{"formula": "free-standing (-101) slab of monoclinic (P21/c) ZrO2 with 10 cation layers", "case": "zero adsorbate coverage", "xc": "r²SCAN+rVV10", "remark": "not checked against measurements", "average Bader charge on the cations of cation plane 1, counting inwards from the surface (mean of the two sides) [e]": 2.59, "average Bader charge on the cations of cation plane 2, counting inwards from the surface (mean of the two sides) [e]": 2.66, "average Bader charge on the cations of cation plane 3, counting inwards from the surface (mean of the two sides) [e]": 2.67, "average Bader charge on the cations of cation plane 4, counting inwards from the surface (mean of the two sides) [e]": 2.68, "average Bader charge on the cations of cation plane 5, counting inwards from the surface (mean of the two sides) [e]": 2.67}
{"formula": "a free-standing (101) film of 5 cation layers cut from tetragonal (P42/nmc) Hf0.5Zr0.5O2", "case": "indexed on a 3.6 × 3.6 × 5.2 Å cell, Hf and Zr in alternate planes, with 4 × (O added as a peroxide) on each face per 45 Å² cell", "xc": "r²SCAN+rVV10", "remark": "not checked against measurements; it may have no barrier to the lower form; only metastable", "average cation Bader charge in cation layer 1 (counted from the surface with the higher vacuum level) [e]": 2.64, "average cation Bader charge in cation layer 2 (counted from the surface with the higher vacuum level) [e]": 2.68, "average cation Bader charge in cation layer 3 (counted from the surface with the higher vacuum level) [e]": 2.68, "average cation Bader charge in cation layer 4 (counted from the surface with the higher vacuum level) [e]": 2.67, "average cation Bader charge in cation layer 5 (counted from the surface with the higher vacuum level) [e]": 2.63}
{"formula": "a free-standing (011) film of 7 cation layers cut from polar orthorhombic (Pca21) HfO2", "case": "polar axis c, bare", "xc": "r²SCAN+rVV10", "remark": "not checked against measurements; it may have no barrier to the lower form; only metastable", "avg. cation Bader charge, cation layer no. 1 from positive polar face [e]": 2.58, "avg. cation Bader charge, cation layer no. 2 from positive polar face [e]": 2.66, "avg. cation Bader charge, cation layer no. 3 from positive polar face [e]": 2.65, "avg. cation Bader charge, cation layer no. 4 from positive polar face [e]": 2.66, "avg. cation Bader charge, cation layer no. 5 from positive polar face [e]": 2.66, "avg. cation Bader charge, cation layer no. 6 from positive polar face [e]": 2.65}
{"formula": "Pbcn TiO2 (100) slab model (α-PbO2 prototype, 10 cation layers, no substrate)", "case": "indexing cell: 4.5 × 5.5 × 4.9 Å, adsorbates: none", "xc": "r²SCAN+rVV10", "remark": "not checked against measurements", "average Bader charge on the cations of cation plane 1, counting inwards from the surface (mean of the two sides) [e]": 2.24, "average Bader charge on the cations of cation plane 2, counting inwards from the surface (mean of the two sides) [e]": 2.35, "average Bader charge on the cations of cation plane 3, counting inwards from the surface (mean of the two sides) [e]": 2.35, "average Bader charge on the cations of cation plane 4, counting inwards from the surface (mean of the two sides) [e]": 2.35, "average Bader charge on the cations of cation plane 5, counting inwards from the surface (mean of the two sides) [e]": 2.35}
{"formula": "11-cation-layer free-standing (11-20) slab of hexagonal wurtzite ZnO (P63mc)", "case": "zero adsorbate coverage", "xc": "r²SCAN+rVV10", "remark": "not checked against measurements", "average Bader charge on the cations of cation plane 1, counting inwards from the surface (mean of the two sides) [e]": 1.22, "average Bader charge on the cations of cation plane 2, counting inwards from the surface (mean of the two sides) [e]": 1.26, "average Bader charge on the cations of cation plane 3, counting inwards from the surface (mean of the two sides) [e]": 1.26, "average Bader charge on the cations of cation plane 4, counting inwards from the surface (mean of the two sides) [e]": 1.27, "average Bader charge on the cations of cation plane 5, counting inwards from the surface (mean of the two sides) [e]": 1.27, "average Bader charge on the cations of cation plane 6, counting inwards from the surface (mean of the two sides) [e]": 1.27}
{"formula": "isolated slab of 6 cation layers cleaved from bulk α-Al2O3 (corundum, R-3c) along the (11-20) plane", "case": "orientation given for a 4.8 × 4.8 × 13.0 Å bulk cell, top and bottom each with 2 × (O exchanged for 2 F) per 36 Å²", "xc": "r²SCAN+rVV10", "remark": "not checked against measurements", "average Bader charge on the cations of cation plane 1, counting inwards from the surface (mean of the two sides) [e]": 2.53, "average Bader charge on the cations of cation plane 2, counting inwards from the surface (mean of the two sides) [e]": 2.52, "average Bader charge on the cations of cation plane 3, counting inwards from the surface (mean of the two sides) [e]": 2.52}
{"formula": "free-standing (-201) nanosheet of β-Ga2O3 (C2/m) containing 8 layers of cations", "case": "indexing cell: 12.2 × 3.0 × 5.8 Å, adsorbates: none", "xc": "r²SCAN+rVV10", "remark": "not checked against measurements", "average Bader charge on the cations of cation plane 1, counting inwards from the surface (mean of the two sides) [e]": 1.93, "average Bader charge on the cations of cation plane 2, counting inwards from the surface (mean of the two sides) [e]": 1.93, "average Bader charge on the cations of cation plane 3, counting inwards from the surface (mean of the two sides) [e]": 1.95, "average Bader charge on the cations of cation plane 4, counting inwards from the surface (mean of the two sides) [e]": 1.95}